First-principles data

4H-SiC (P63mc), interstitial C, 4H polytype, charge 0, spin 1, about Cs symmetry, nucleus: C with 4 Si at 1.86 to 1.89 Å, 2.77 Å from the atom with the most spin, mean of 2 alike by PBEsol on HSE06 geometries -> carbon-13 contact hyperfine coupling 11.4 MHz, dipolar ¹³C hyperfine coupling constant T (A∥ = a_iso + 2T) 1.79 MHz, Voronoi atomic spin population ρ 0.034 electrons